Computed values

With HSE06+D3(BJ), we obtain for the (11-20) surface of Al2NP (P3m1) (5.2 Å film) a computed smallest direct gap of 2.488 eV.
With PBE+D3(BJ), we obtain for β-Ge3N4 (P63/m) a computed smallest direct gap of 1.863 eV.